DFT results

Compound & Space group & Case & Functional & Elastic Debye temperature [K] & experiment \\
\hline
CdO & F-43m & - & MACE-MPA-0 (machine-learned potential) & 221.2 & CdO (NaCl structure, Fm-3m): Debye temperature = 255 K (diffraction, divalent-ion scattering factors, X-ray Debye-Waller factors) \\
orthorhombic MnFePt & Fmm2, orthorhombic & - & MACE-MPA-0 (machine-learned potential) & 330.0 & - \\
tetragonal Sc$_2$GaN$_3$ & I4/mmm, tetragonal & - & r²SCAN & 794.2 & - \\
hexagonal ZrN & P6$_3$/mmc, hexagonal & in the TaN lattice & r²SCAN & 679.1 & unstrained ZrN (Fm-3m): Debye temperature = 515 K (calorimetric) \\
monoclinic Ge$_2$SSe$_3$ & C2, monoclinic & - & PBE & 178.7 & - \\
trigonal TiWC & P3m1, trigonal & - & PBEsol & 485.8 & - \\
rhombohedral LiGaS$_2$ & R$\bar{3}$m, rhombohedral & - & PBE & 427.0 & - \\
orthorhombic Sn$_5$C$_4$Ge & Imm2, orthorhombic & - & PET-OMat-S (machine-learned potential) & 385.3 & - \\